First-principles data

Crystal & Case & Theory & Remark & E_vac − E_CBM [eV] \\
\hline
CaI2 & sheet & rSCAN & - & 2.76 \\
ordered SnS₁.₅Se₀.₅ & free-standing 2D crystal, +3% equibiaxial in-plane strain & rSCAN & doubtful & 5.33 \\
Pt4SeS7 & sheet, +1% biaxial strain in its plane & PBE & doubtful & 4.75 \\
WTe2 & sheet & PBE0@PBE & - & 2.83 \\